Calculated properties

AgAuGa2S4 (I-4) was studied in DFT (r2SCAN), where its formation enthalpy equals -0.5 eV atom⁻¹.